We ran r2SCAN on Cs2RuF2Br4 [I4/mmm] and found that its hole mass (harmonic mean over directions) is 2.715 m_e and its largest spin moment on one atom is 1.635 μB.